Simulation summary

Task: estimate the r2SCAN with HSE06 band edges result for a phosphorus substitutional on silicon in monoclinic Cu2CdSiTeSe3 (Cm).
Answer: emission FWHM at 300 K for hole capture in charge state 0 0.24 eV